HSE06 run on C15H18O3S2 [Cc] finished: calculated smallest direct gap = 3.47 eV, calculated Eg (with SOC) = 3.47 eV